Calculated properties

* cubic diamond (carbon), complex formed by substitutional Mg and substitutional Ge, charge -1, spin 1/2, about Cs symmetry, nucleus: Mg with 9 C at 1.81 to 2.22 Å and 1 Ge at 2.25 Å, part of the defect, 1.81 Å from the atom with the most spin: PBEsol on HSE06 geometries quadrupole coupling eQVzz/h of ²⁵Mg -16.7 MHz, net spin on the atom (in its Voronoi cell) 0.023 electrons
* gas-phase formation of SiH₂(NH₂)₂ and HI from SiH₂INH₂ and NH₃ by protonolysis: transition-state theory with Eckart tunneling on ωB97M-V//ωB97X-D3(BJ) (remark: this method missed its lab check on rates; a lower saddle may exist) log10 of the reaction probability per collision (100 °C, high-pressure limit) -10.0, log10 of the reaction probability per collision (200 °C, high-pressure limit) -8.9, log10 of the reaction probability per collision (300 °C, high-pressure limit) -8.1, log10 of the reaction probability per collision (400 °C, high-pressure limit) -7.6
* gaseous W(C6H6)(CO)3, name: (benzene)tricarbonyltungsten: G0W0@ωB97X-D3(BJ)//ωB97X-D3(BJ) (remark: not checked against measurements) binding energy of occupied level 7 (counted from the highest, with levels of like energy grouped) 15.3 eV, binding energy of occupied level 8 (counted from the highest, with levels of like energy grouped) 15.8 eV, binding energy of occupied level 9 (counted from the highest, with levels of like energy grouped) 15.8 eV, binding energy of occupied level 10 (counted from the highest, with levels of like energy grouped) 16.9 eV, binding energy of occupied level 11 (counted from the highest, with levels of like energy grouped) 17.7 eV, binding energy of occupied level 12 (counted from the highest, with levels of like energy grouped) 18.1 eV
* dangling bond on a germanium atom with two Ge and one O nearest neighbors, in the vicinity of the Al₂O₃/Ge(001) interface, 0.9 Å into the Ge from interface 1, the upper (001) face of Ge against Al2O3, total charge 0, reaction: Ge• + HCl → Ge-Cl + H: HSE06 hybrid DFT (remark: one path at one site in one model; not checked against measurements) reaction energy from separated reactants to separated products 1.34 eV
* N_O near the a-HfO₂/a-SiO₂ interface, d = 1.3 Å from interface 1 into a-HfO₂, local coordination 3 × Hf: HSE06 hybrid DFT (remark: one site in one model; a metastable level; includes a wider rearrangement of the stack; not converged with the cell's size; this method missed its lab check) transition level above valence band of amorphous SiO2 (+1/0) 2.88 eV, transition level below conduction band of amorphous SiO2 (+1/0) 4.59 eV
* amorphous In-Ga mixed oxide with a molar In-to-Ga ratio of 1:5, In atom (neighbours O at 2.08, 2.10, 2.10, 2.17 and 2.38 Å; nearest metal Ga at 3.05 Å; 4.98 Å from the defect) at an O vacancy holding one H (charge 0; as H on metal; the missing O was bonded to 1 In and 2 Ga; nearest metals Ga at 1.8 Å, Ga at 2.2 Å, In at 2.2 Å, Ga at 2.9 Å and Ga at 3.3 Å): HSE06 on r2SCAN geometries (remark: a learned potential made the glass; it may ionize in a larger cell; this form is never the stable one in HSE06) net s spin on the atom (in its PAW sphere) 0.006 electrons, net p spin on the atom (in its PAW sphere) 0.003 electrons, net d spin on the atom (in its PAW sphere) 0.001 electrons
* Zn_Al near the a-Al₂O₃/a-InGaZnO₄ interface, d = 5.0 Å from interface 1 into a-Al₂O₃, local coordination 5 × O: HISS (remark: one site in one model; the glass itself may hold the carrier; the same calculation in HSE06 missed its lab check) transition level above valence band of amorphous InGaZnO4 (+1/0) 0.72 eV
* amorphous In-Zn mixed oxide with a molar In-to-Zn ratio of 2:1, In atom (bonded to 6 O; to 5 O without the defect; 3.80 Å from the defect) at interstitial H (charge +1; as a hydroxyl; nearest metals Zn at 2.3 Å, Zn at 2.4 Å, In at 2.7 Å, Zn at 2.9 Å and In at 2.9 Å): LAK on r2SCAN geometries (remark: such values missed their lab check, which had only other elements; a learned potential made the glass) quadrupole coupling C_Q of ¹¹⁵In 255 MHz
* bare, unpassivated (110) GaAs, O atom (in H2O; bonded to 2 H, and to Ga of the surface; donating an H bond to O) of reacted H2O2 (split into H2O (on Ga) and O (on As and Ga)), adsorption density 0.74 nm⁻²: PBEsol ΔSCF on r2SCAN+rVV10 geometries (remark: its lab check passed, but had no case like this; other products may be lower) core-level O 1s binding energy (from the vacuum level of the adsorbate-free surface, calibrated to one measured line) 538.41 eV
* the fcc Rh(001) / 6.9 F atoms per nm² / fcc Rh(001) junction, listed from the bottom up, close-packed rows parallel: PBEsol + Landauer transport (remark: the same calculation in r2SCAN missed its lab check on sharp joins of pure metals; an idealized interface) specific resistance 0.376 fΩ m², mean electron reflection probability 47.0 %, Landauer conductance per area 1.248 ×10¹⁵ S/m²
* the aqueous equilibrium [Ba(C2O4)(H2O)8] ⇌ [Ba(C2O4)(OH)(H2O)6]⁻ + H2O + H⁺, ligand, in any protonation state: oxalate: r2SCAN-D4/SMD//B3LYP-D4 with 12 explicit outer waters (remark: the same calculation in ωB97M-V/SMD missed its lab check; the method's mean absolute error on like measurements is 2.6 log units) pKa at 25 °C 12.6
* otherwise adsorbate-free InN(101̄0) surface, reaction CH3* → CH2* + H* (decomposition of an adsorbed fragment; the group's H moves to a surface N atom that is three or more bonds from its site, and its C atom bonds to a surface In atom that is two bonds from its site) at two bonded surface atoms (In-CH3 and N-H), 1.61 nm² surface cell: transition-state theory on rev-vdW-DF2//r2SCAN+rVV10 (remark: r2SCAN+rVV10 missed its lab check on barriers; its electronic state is in doubt; the path was followed in a higher electronic state) log10 of the rate constant of crossing the barrier in s⁻¹ (400 °C) 4.5, log10 of the rate constant of crossing the barrier in s⁻¹ (550 °C) 5.9, log10 of the rate constant of crossing the barrier in s⁻¹ (700 °C) 6.9
* atomic H adsorbed on Si-terminated Mo3Si(110) precovered with 17.0 O per nm², 1.35 nm² cell: rev-vdW-DF2 (remark: the surface itself rearranges; the layer rearranges into a lower form than its reference; the layer has a lower arrangement that the search missed; the search may have missed a lower arrangement of the layer; may include a further rebuilding of the surface) shortest bond from adsorbate H to surface Si 1.47 Å
* amorphous HfO2 with 6.7 OH per nm², C atom (in a molecule with no bond to the surface; bonded to H and 2 C; one of 2 alike) of intact adsorbed thiophene, coverage 0.84 per nm²: PBEsol ΔSCF on r2SCAN+rVV10 geometries (remark: its lab check passed, but had no case like this; one small patch, and a learned potential made the glass) core-level C 1s binding energy (from the vacuum level of the adsorbate-free surface, calibrated to one measured line) 289.42 eV
* amorphous In-Zn mixed oxide with a molar In-to-Zn ratio of 1:3, In atom (bonded to 5 O; 2.60 Å from the defect) at interstitial H (charge +1; as a hydroxyl; nearest metals Zn at 2.3 Å, Zn at 2.4 Å, In at 2.6 Å, In at 2.8 Å and In at 2.9 Å): r2SCAN meta-GGA (remark: not checked against measurements; a learned potential made the glass; without the cell's charged background, about 0.2 eV higher per unit of positive charge; with the core hole its sign may differ) initial-state In 1s binding-energy shift (relative to its element's mean in the defect-free film) 0.32 eV, initial-state In 1s binding-energy shift (relative to the same atom without the defect) 0.26 eV
* reaction Ir(MeCp)(cod)* + O* → Ir(MeCp)* + cyclo[CH(O)CH2CH2CHCHCH2CH2CH]* on Ir(111) precovered with 7.4 O per nm², 1.61 nm² cell, cod: 1,5-cyclooctadiene: optB88-vdW//rev-vdW-DF2 (remark: the same calculation in rev-vdW-DF2 missed its lab check on clean surfaces' barriers; the clean surface's value is doubtful; DFT didn't follow the whole path; it binds differently on the clean surface; the clean surface's cell may differ in width) energy of the transition state less that on the clean surface, both relative to the gas 1.15 eV
* a-Al₂O₃ on a-InGaZn₄O₇, O atom (bonded to 1 H at 0.98 Å and 2 Al at 1.80 to 1.86 Å; bonded to the added H; 3.1 Å into the amorphous Al2O3 from the interface) at an O vacancy with added H (charge +3; 3.7 Å into the amorphous Al2O3 from the interface) in a stack: PBEsol ΔSCF on HSE06 geometries (remark: atoms' shifts narrowly missed their lab check; one small model of the interface; includes a wider rearrangement of the stack; atoms move off their sites; the passivant doesn't stay bonded at the defect; a lower structure may be missing) core-level O 1s binding-energy shift (relative to the same atom without the defect) 2.62 eV, initial-state part of the O 1s shift (relative to the same atom without the defect) 2.07 eV, final-state (screening) part of the O 1s shift (relative to the same atom without the defect) 0.55 eV
* cubic BN (F-43m) with Ge on 3.12% of the N sites (2.7×10²¹ cm⁻³), periodic array of neutral dopants, at the undoped r2SCAN lattice, a competing form, site symmetry -43m: r2SCAN meta-GGA (remark: not checked against measurements) energy relative to the preferred form with site symmetry 3m 0.15 eV, mean nearest-neighbor distance of Ge 1.830 Å, displacement of Ge from the lattice site 0.00 Å, magnetic moment per dopant 1 μB
* a Ga dangling bond (backed by three N) near the interface of Al2O3 on Al0.25Ga0.75N(0001), 0.9 Å into the Al0.25Ga0.75N from interface 1, the Ga face, (0001), of Al0.25Ga0.75N against Al2O3, total charge 0, reaction: Ga-H + NH3 → Ga-NH2 + H2: HSE06 hybrid DFT (remark: one path at one site in one model; an end point may not be fully relaxed; the path dips below its start; not checked against measurements) energy of the initial state relative to the neutral passivated site alone and NH3 in the gas 1.36 eV
* Cs adsorbed on free-standing single-layer h-BN: r2SCAN+rVV10 (remark: the electrons may not be bound; such values missed their lab check) transition level above valence band (+1/0) 3.06 eV, transition level relative to the vacuum level (+1/0) -2.98 eV
* pre-reactive complex for gas-phase ligand exchange between In(C₂H₅)(CH₃)₂ and Zn(C₂H₅)₂ to form In(C₂H₅)₂(CH₃) and Zn(C₂H₅)(CH₃), singlet state: ωB97M-V//ωB97X-D3(BJ) (remark: not checked against measurements) enthalpy at 298 K relative to the separated reactants -29.8 kJ/mol
* amorphous Ga-Zn mixed oxide with a molar Ga-to-Zn ratio of 5:1, Zn atom (bonded to 4 O; 3.21 Å from the defect) at interstitial H (charge -1; as a hydroxyl; nearest metals Ga at 2.4 Å, Ga at 2.6 Å, Zn at 2.7 Å, Ga at 3.0 Å and Ga at 3.2 Å): r2SCAN meta-GGA (remark: such values missed their lab check; a learned potential made the glass; metals trap two of the electrons; includes a lasting rearrangement of the glass) quadrupole coupling C_Q of ⁶⁷Zn -23.0 MHz, field-gradient asymmetry η 0.44
* zinc-blende AlAs in F-43m, vanadium (V, which isn't a vacancy) on Al's site, net spin 2 μB at charge 0 and 3 μB at charge -1: HSE06 + one-dimensional multiphonon theory (remark: from an extrapolated curve; such values missed their lab check badly, and real capture can be far faster) direct multiphonon capture cross-section at 300 K (electron capture at charge 0) 1.4e-15 cm², direct multiphonon capture cross-section at 150 K (electron capture at charge 0) 5.7e-16 cm², direct multiphonon capture cross-section at 450 K (electron capture at charge 0) 2.1e-15 cm², direct multiphonon capture coefficient at 300 K (electron capture at charge 0) 2.7e-08 cm³/s, activation energy of the capture cross-section near 300 K (electron capture at charge 0) 0.03 eV
* amorphous SiOₓ with x = 1.75 (modelled as Si40O70), reaction Si-Si + NH3 → Si-NH2 + H-Si of one molecule with one Si-Si bond, at one 2.32 Å bond picked as typical, with the attacked Si bonded to 3 O and 1 Si, and the leaving Si to 2 O and 2 Si at angles of 106°, 106° and 117° to the bond: rev-vdW-DF2 on r2SCAN+rVV10 geometries (remark: barely checked against measurements; the glass is a bond-switching model; other bonds change too; probably about 0.2 eV too low, to judge by coupled cluster on molecules; includes the molecule's move from another atom, where it may react more easily; the search may have missed a lower form) activation barrier (from the molecule's lowest state beside the bond) 2.92 eV